- fluorinated (0001) surface of α-Al2O3 with a bridging F density of 15.3 nm⁻², surface Al atom (bonded to 2 F and 3 O; 1.1 Å below the adsorbate-free surface's top heavy atom) beside reacted CH2 (turned into CH2F (with F from the slab, on Al)), surface coverage 0.73 nm⁻²: PBEsol ΔSCF on r2SCAN+rVV10 geometries (remark: its lab check passed, but had no case like this; other products may be lower) EB(Al 2p3/2) − EB(substrate Al 2p3/2) 0.43 eV